We ran r2SCAN meta-GGA on In(SeO3)F (space group P-1) and found that its elastic constant (C45) is 2.3 GPa, its elastic constant (C46) is -2.0 GPa and its elastic constant (C56) is 2.3 GPa. When Sc$_3$Co$_2$Ga$_9$ (space group Immm) is calculated with r2SCAN meta-GGA, the elastic constant (C11) is 204 GPa, the elastic constant (C12) is 86.9 GPa, the elastic constant (C13) is 54.1 GPa, the elastic constant (C22) is 172 GPa, the elastic constant (C23) is 50.4 GPa and the elastic constant (C33) is 194 GPa. We ran r2SCAN meta-GGA on TaW (space group C2/m) and found that its elastic constant (C46) is 1.6 GPa. When Ca$_3$Zn$_2$Al$_4$ (space group C2/m) is calculated with r2SCAN meta-GGA, the elastic constant (C11) is 107 GPa, the elastic constant (C12) is 27.5 GPa, the elastic constant (C13) is 20.2 GPa, the elastic constant (C22) is 127 GPa, the elastic constant (C23) is 27.5 GPa and the elastic constant (C33) is 97.1 GPa. We ran r2SCAN meta-GGA on LaSe2F (space group P-1) and found that its elastic constant (C24) is 1.2 GPa, its elastic constant (C25) is -1.9 GPa, its elastic constant (C26) is -0.4 GPa, its elastic constant (C34) is 2.5 GPa, its elastic constant (C35) is -11.5 GPa and its elastic constant (C36) is 2.7 GPa. When Sc$_2$Rh$_3$Al (space group Cmmm) is calculated with r2SCAN meta-GGA, the elastic constant (C11) is 256 GPa, the elastic constant (C12) is 133 GPa, the elastic constant (C13) is 114 GPa, the elastic constant (C22) is 259 GPa, the elastic constant (C23) is 116 GPa and the elastic constant (C33) is 263 GPa. When Tl$_5$Te$_2$Br (space group I4/mcm) is calculated with r2SCAN+rVV10, the elastic constant (C11) is 46.1 GPa, the elastic constant (C12) is 18.4 GPa, the elastic constant (C13) is 14.5 GPa, the elastic constant (C33) is 42.6 GPa, the elastic constant (C44) is 11.6 GPa and the elastic constant (C66) is 13.1 GPa. When InWO$_2$ (space group C2/m) is calculated with r2SCAN+U, the elastic constant (C44) is 32.6 GPa, the elastic constant (C55) is 34.6 GPa, the elastic constant (C66) is 4.3 GPa, the elastic constant (C15) is 12.9 GPa, the elastic constant (C25) is -5.9 GPa and the elastic constant (C35) is 3.5 GPa. We ran r2SCAN meta-GGA on Ba$_3$SrPa$_2$O$_9$ (space group C2) and found that its elastic constant (C11) is 145 GPa, its elastic constant (C12) is 71.4 GPa, its elastic constant (C13) is 75.6 GPa, its elastic constant (C22) is 181 GPa, its elastic constant (C23) is 73.3 GPa and its elastic constant (C33) is 159 GPa. When TiNi$_2$Pd$_3$ (space group Cmmm) is calculated with r2SCAN meta-GGA, the elastic constant (C44) is 102 GPa, the elastic constant (C55) is 106 GPa and the elastic constant (C66) is 108 GPa. We ran r2SCAN meta-GGA on DyV$_6$Sn$_6$ (space group P6/mmm) and found that its elastic constant (C11) is 253 GPa, its elastic constant (C12) is 74.7 GPa, its elastic constant (C13) is 59.9 GPa, its elastic constant (C33) is 269 GPa and its elastic constant (C44) is 80.6 GPa. We ran r2SCAN meta-GGA on Sc$_6$RhO$_{12}$ (space group R$\bar{3}$) and found that its elastic constant (C15) is 15.3 GPa. We ran r2SCAN meta-GGA on SrPt3In3 (space group Pmmn) and found that its elastic constant (C44) is 22.4 GPa, its elastic constant (C55) is 15.9 GPa and its elastic constant (C66) is 46.0 GPa. We ran r2SCAN meta-GGA on BaNi$_2$Ga$_3$ (space group Cmcm) and found that its elastic constant (C44) is 67.5 GPa, its elastic constant (C55) is 52.4 GPa and its elastic constant (C66) is 42.0 GPa. When Ti$_3$Nb$_4$Mo$_2$ (space group C2/m) is calculated with r2SCAN meta-GGA, the elastic constant (C44) is 43.0 GPa, the elastic constant (C55) is 41.2 GPa, the elastic constant (C66) is 19.1 GPa, the elastic constant (C15) is -8.4 GPa, the elastic constant (C25) is 1.1 GPa and the elastic constant (C35) is -6.1 GPa. We ran r2SCAN meta-GGA on LaYCu$_2$ (space group Amm2) and found that its elastic constant (C44) is 5.2 GPa, its elastic constant (C55) is 26.7 GPa and its elastic constant (C66) is 25.1 GPa. We ran r2SCAN+U on Ni2MnRhO6 (space group R3) and found that its elastic constant (C11) is 339 GPa, its elastic constant (C12) is 147 GPa, its elastic constant (C13) is 152 GPa, its elastic constant (C33) is 303 GPa, its elastic constant (C44) is 125 GPa and its elastic constant (C14) is -10.8 GPa. When CrTiSe4 (space group P2/m) is calculated with r2SCAN+rVV10, the elastic constant (C44) is 13.9 GPa, the elastic constant (C55) is 14.6 GPa, the elastic constant (C66) is 35.5 GPa, the elastic constant (C15) is -6.6 GPa, the elastic constant (C25) is 5.7 GPa and the elastic constant (C35) is 0.7 GPa. We ran r2SCAN meta-GGA on Hf$_3$MoMn$_8$ (space group P1) and found that its elastic constant (C11) is 209 GPa, its elastic constant (C12) is 23.4 GPa, its elastic constant (C13) is 37.4 GPa, its elastic constant (C22) is 209 GPa, its elastic constant (C23) is 26.3 GPa and its elastic constant (C33) is 226 GPa. When Ca3Si5 (space group P-62m) is calculated with r2SCAN meta-GGA, the elastic constant (C11) is 117 GPa, the elastic constant (C12) is 22.0 GPa, the elastic constant (C13) is 25.8 GPa, the elastic constant (C33) is 102 GPa and the elastic constant (C44) is 37.8 GPa. When MoO3-II (space group P21/m) is calculated with r2SCAN+rVV10, the elastic constant (C44) is 46.2 GPa, the elastic constant (C55) is 42.4 GPa, the elastic constant (C66) is 70.7 GPa, the elastic constant (C15) is -4.9 GPa, the elastic constant (C25) is 7.6 GPa and the elastic constant (C35) is 2.7 GPa. When CdGe$_2$O$_5$ (space group P$\bar{1}$) is calculated with r2SCAN meta-GGA, the elastic constant (C44) is 80.6 GPa, the elastic constant (C55) is 69.0 GPa, the elastic constant (C66) is 55.9 GPa, the elastic constant (C14) is 5.3 GPa, the elastic constant (C15) is 41.4 GPa and the elastic constant (C16) is -47.4 GPa. We ran r2SCAN meta-GGA on MnPtZn (space group Imm2) and found that its elastic constant (C11) is 260 GPa, its elastic constant (C12) is 120 GPa, its elastic constant (C13) is 70.2 GPa, its elastic constant (C22) is 195 GPa, its elastic constant (C23) is 139 GPa and its elastic constant (C33) is 251 GPa. When CuInTiSe$_3$ (space group P2$_1$/m) is calculated with r2SCAN meta-GGA, the elastic constant (C46) is 3.5 GPa. We ran r2SCAN meta-GGA on Sc$_6$PSe$_3$S$_2$ (space group C2/m) and found that its elastic constant (C46) is 22.5 GPa. When LaCo (space group P6$_3$/mmc) is calculated with r2SCAN meta-GGA, the elastic constant (C11) is 92.6 GPa, the elastic constant (C12) is 52.2 GPa, the elastic constant (C13) is 23.0 GPa, the elastic constant (C33) is 142 GPa and the elastic constant (C44) is 15.9 GPa. When Ba$_2$RhPt$_3$Ge$_4$ (space group P$\bar{4}$m2) is calculated with r2SCAN meta-GGA (remark: elastically unstable), the elastic constant (C11) is 145 GPa, the elastic constant (C12) is 50.7 GPa, the elastic constant (C13) is 69.2 GPa, the elastic constant (C33) is 90.6 GPa, the elastic constant (C44) is 51.9 GPa and the elastic constant (C66) is -7.9 GPa. When Sr$_2$Pt$_4$Ga$_3$Si (space group P$\bar{4}$m2) is calculated with r2SCAN meta-GGA (remark: elastically unstable), the elastic constant (C11) is 147 GPa, the elastic constant (C12) is 65.6 GPa, the elastic constant (C13) is 105 GPa, the elastic constant (C33) is 143 GPa, the elastic constant (C44) is 39.5 GPa and the elastic constant (C66) is -13.2 GPa. When Ta$_3$InC (space group Cmcm) is calculated with r2SCAN meta-GGA, the elastic constant (C11) is 346 GPa, the elastic constant (C12) is 125 GPa, the elastic constant (C13) is 183 GPa, the elastic constant (C22) is 310 GPa, the elastic constant (C23) is 124 GPa and the elastic constant (C33) is 248 GPa. We ran r2SCAN meta-GGA on Y$_8$CoGa$_2$ (space group C2/m) and found that its elastic constant (C44) is 39.3 GPa, its elastic constant (C55) is 12.1 GPa, its elastic constant (C66) is 40.6 GPa, its elastic constant (C15) is 0.9 GPa, its elastic constant (C25) is 1.3 GPa and its elastic constant (C35) is -8.3 GPa. We ran r2SCAN meta-GGA on HfZnAl (space group Imma) and found that its elastic constant (C44) is 84.7 GPa, its elastic constant (C55) is 91.3 GPa and its elastic constant (C66) is 99.4 GPa. We ran r2SCAN+rVV10 on HTeO$_3$ (space group Pna2$_1$) and found that its elastic constant (C11) is 76.6 GPa, its elastic constant (C12) is 32.4 GPa, its elastic constant (C13) is 20.7 GPa, its elastic constant (C22) is 127 GPa, its elastic constant (C23) is 18.7 GPa and its elastic constant (C33) is 106 GPa.